{"formula": "Pr(HCO2)3", "sg": "R3m", "xc": "DFT (r2SCAN)", "r.m.s. amplitude of thermal vibration of Pr along the c-axis at T = 298 K [Å]": 0.072, "rms displacement of Pr perpendicular to c at 298 K [Å]": 0.078, "r.m.s. amplitude of thermal vibration of H along the c-axis at T = 298 K [Å]": 0.122, "rms displacement of H perpendicular to c at 298 K [Å]": 0.245, "r.m.s. amplitude of thermal vibration of C along the c-axis at T = 298 K [Å]": 0.092, "rms displacement of C perpendicular to c at 298 K [Å]": 0.119}
{"formula": "hydroxylborite (Mg3(BO3)(OH)3)", "xc": "DFT (r2SCAN)", "r.m.s. amplitude of thermal vibration of Mg along the c-axis at T = 298 K [Å]": 0.074, "rms displacement of Mg perpendicular to c at 298 K [Å]": 0.074, "r.m.s. amplitude of thermal vibration of H along the c-axis at T = 298 K [Å]": 0.194, "rms displacement of H perpendicular to c at 298 K [Å]": 0.155, "r.m.s. amplitude of thermal vibration of B along the c-axis at T = 298 K [Å]": 0.072, "rms displacement of B perpendicular to c at 298 K [Å]": 0.064}
{"formula": "Na4Mg(SCN)6", "sg": "P-31c, No. 163", "xc": "DFT (r2SCAN)", "r.m.s. amplitude of thermal vibration of N along the c-axis at T = 298 K [Å]": 0.180, "rms displacement of N perpendicular to c at 298 K [Å]": 0.162, "r.m.s. amplitude of thermal vibration of S along the c-axis at T = 298 K [Å]": 0.188, "rms displacement of S perpendicular to c at 298 K [Å]": 0.163}
{"formula": "MgFeCrO4", "sg": "P4_122, No. 91", "xc": "r²SCAN+U", "r.m.s. amplitude of thermal vibration of O along the c-axis at T = 298 K [Å]": 0.068, "rms displacement of O perpendicular to c at 298 K [Å]": 0.067}
{"formula": "neodymium oxytelluride (Nd2O2Te)", "sg": "I4/mmm, No. 139", "xc": "DFT (r2SCAN)", "r.m.s. amplitude of thermal vibration of Nd along the c-axis at T = 298 K [Å]": 0.078, "rms displacement of Nd perpendicular to c at 298 K [Å]": 0.074, "r.m.s. amplitude of thermal vibration of O along the c-axis at T = 298 K [Å]": 0.093, "rms displacement of O perpendicular to c at 298 K [Å]": 0.076, "r.m.s. amplitude of thermal vibration of Te along the c-axis at T = 298 K [Å]": 0.096, "rms displacement of Te perpendicular to c at 298 K [Å]": 0.108}
{"formula": "LiGdO2", "sg": "Pnma, No. 62", "xc": "DFT (r2SCAN)", "rms displacement of Li along the a axis at 298 K [Å]": 0.108, "b-axis RMS displacement of Li at 298 K [Å]": 0.152, "r.m.s. amplitude of thermal vibration of Li along the c-axis at T = 298 K [Å]": 0.095, "rms displacement of Gd along the a axis at 298 K [Å]": 0.069, "b-axis RMS displacement of Gd at 298 K [Å]": 0.063, "r.m.s. amplitude of thermal vibration of Gd along the c-axis at T = 298 K [Å]": 0.078}
{"formula": "SrHgGeSe4", "sg": "Ama2, No. 40", "xc": "r²SCAN+rVV10", "rms displacement of Sr along the a axis at 298 K [Å]": 0.118, "b-axis RMS displacement of Sr at 298 K [Å]": 0.125, "r.m.s. amplitude of thermal vibration of Sr along the c-axis at T = 298 K [Å]": 0.141, "rms displacement of Hg along the a axis at 298 K [Å]": 0.295, "b-axis RMS displacement of Hg at 298 K [Å]": 0.185, "r.m.s. amplitude of thermal vibration of Hg along the c-axis at T = 298 K [Å]": 0.112}
{"formula": "ZrCuSiAs-type LaMnAsO", "xc": "DFT (r2SCAN)", "r.m.s. amplitude of thermal vibration of La along the c-axis at T = 298 K [Å]": 0.080, "rms displacement of La perpendicular to c at 298 K [Å]": 0.073, "r.m.s. amplitude of thermal vibration of Mn along the c-axis at T = 298 K [Å]": 0.098, "rms displacement of Mn perpendicular to c at 298 K [Å]": 0.086, "r.m.s. amplitude of thermal vibration of As along the c-axis at T = 298 K [Å]": 0.087, "rms displacement of As perpendicular to c at 298 K [Å]": 0.088}
{"formula": "gamma-TiCu", "sg": "P4/nmm, No. 129", "xc": "DFT (r2SCAN)", "r.m.s. amplitude of thermal vibration of Ti along the c-axis at T = 298 K [Å]": 0.069, "rms displacement of Ti perpendicular to c at 298 K [Å]": 0.070, "r.m.s. amplitude of thermal vibration of Cu along the c-axis at T = 298 K [Å]": 0.078, "rms displacement of Cu perpendicular to c at 298 K [Å]": 0.090}
{"formula": "SrV2O(PO4)2", "sg": "Pnma, No. 62", "xc": "r²SCAN+U", "rms displacement of P along the a axis at 298 K [Å]": 0.071, "b-axis RMS displacement of P at 298 K [Å]": 0.064, "r.m.s. amplitude of thermal vibration of P along the c-axis at T = 298 K [Å]": 0.090, "rms displacement of O along the a axis at 298 K [Å]": 0.097, "b-axis RMS displacement of O at 298 K [Å]": 0.094, "r.m.s. amplitude of thermal vibration of O along the c-axis at T = 298 K [Å]": 0.116}
{"formula": "magnesium pyrovanadate (Mg2V2O7)", "sg": "C2/m, No. 12", "xc": "DFT (r2SCAN)", "rms displacement of O along the a axis at 298 K [Å]": 0.126, "b-axis RMS displacement of O at 298 K [Å]": 0.108, "r.m.s. amplitude of thermal vibration of O along the c-axis at T = 298 K [Å]": 0.111}
{"formula": "lithium calcium orthosilicate (Li2CaSiO4)", "sg": "I-42m, No. 121", "xc": "DFT (r2SCAN)", "r.m.s. amplitude of thermal vibration of Li along the c-axis at T = 298 K [Å]": 0.111, "rms displacement of Li perpendicular to c at 298 K [Å]": 0.093, "r.m.s. amplitude of thermal vibration of Ca along the c-axis at T = 298 K [Å]": 0.096, "rms displacement of Ca perpendicular to c at 298 K [Å]": 0.077, "r.m.s. amplitude of thermal vibration of Si along the c-axis at T = 298 K [Å]": 0.069, "rms displacement of Si perpendicular to c at 298 K [Å]": 0.060}